Ca-Pt-Cd compound Ca3Pt4Cd8 (#225) | DFT (r2SCAN) | mass density: 9.63 g/cm³ | energy above the lowest-energy combination of other phases: 8 meV atom⁻¹ | energy of cohesion: 3.07 eV per atom | density of states at the Fermi level: 0.45 per eV per atom
rock-salt zirconium nitride | DFT (r2SCAN) | mass density: 7.25 g/cm³ | energy above the lowest-energy combination of other phases: 16 meV atom⁻¹ | energy of cohesion: 7.17 eV per atom | density of states at the Fermi level: 0.32 per eV per atom [experiment: density 7.3 g/cm³ (rocksalt, X-ray density), cohesive energy 7.52 eV per atom (NaCl type)]
HeCu16 (#229), treated as non-magnetic | DFT (r2SCAN) | mass density: 8.76 g/cm³ | energy of cohesion: 3.42 eV per atom | density of states at the Fermi level: 0.263 per eV per atom
cerium manganese silicide (CeMnSi2) (#63) | DFT (r2SCAN) | mass density: 5.59 g/cm³ | energy above the lowest-energy combination of other phases: -18 meV atom⁻¹ | energy of cohesion: 4.79 eV per atom | density of states at the Fermi level: 0.70 per eV per atom
α-SrGe(PO4)2 | DFT (r2SCAN) | mass density: 3.95 g/cm³ | energy above the lowest-energy combination of other phases: -25 meV atom⁻¹ | energy of cohesion: 5.48 eV per atom
zinc molybdenum oxide (ZnMo2O4) (#46) | DFT (r2SCAN) | mass density: 6.96 g/cm³ | energy above the lowest-energy combination of other phases: 67 meV atom⁻¹ | energy of cohesion: 5.23 eV per atom | density of states at the Fermi level: 0.08 per eV per atom
Ti6AlSb (Pm-3) | DFT (r2SCAN) | mass density: 5.14 g/cm³ | energy above the lowest-energy combination of other phases: 27 meV atom⁻¹ | energy of cohesion: 4.62 eV per atom | density of states at the Fermi level: 0.66 per eV per atom
scandium iridium carbide (Sc3IrC4) (#12) | DFT (r2SCAN) | mass density: 6.71 g/cm³ | energy above the lowest-energy combination of other phases: -23 meV atom⁻¹ | energy of cohesion: 6.83 eV per atom | density of states at the Fermi level: 0.17 per eV per atom
Co5B2P (#140) | r2SCAN+rVV10 | mass density: 7.97 g/cm³ | energy above the lowest-energy combination of other phases: 58 meV atom⁻¹ | energy of cohesion: 5.41 eV per atom | density of states at the Fermi level: 0.52 per eV per atom
Ta-Nb-Ru compound Ta3Nb2Ru (#12) | DFT (r2SCAN) | mass density: 13.37 g/cm³ | energy above the lowest-energy combination of other phases: 37 meV atom⁻¹ | energy of cohesion: 7.36 eV per atom | density of states at the Fermi level: 0.62 per eV per atom
GaAlSbAs (#160) | r2SCAN+rVV10 | mass density: 4.72 g/cm³ | energy above the lowest-energy combination of other phases: 104 meV atom⁻¹ | energy of cohesion: 3.46 eV per atom
YCu2ScTe4 (P3m1) | r2SCAN+rVV10 | mass density: 6.00 g/cm³ | energy above the lowest-energy combination of other phases: 37 meV atom⁻¹ | energy of cohesion: 4.30 eV per atom
Sc5As4Te (#71) | r2SCAN+rVV10 | mass density: 5.10 g/cm³ | energy above the lowest-energy combination of other phases: 30 meV atom⁻¹ | energy of cohesion: 5.15 eV per atom | density of states at the Fermi level: 0.21 per eV per atom
TiSn23Ge8Te32 (#8) | r2SCAN+rVV10 | mass density: 6.25 g/cm³ | energy above the lowest-energy combination of other phases: 41 meV atom⁻¹ | energy of cohesion: 3.30 eV per atom
Mg56GeSi7N48 (#22) | DFT (r2SCAN) | mass density: 3.00 g/cm³ | energy above the lowest-energy combination of other phases: 86 meV atom⁻¹ | energy of cohesion: 4.17 eV per atom
BaCO2 (#44) | DFT (r2SCAN) | mass density: 4.02 g/cm³ | energy of cohesion: 5.65 eV per atom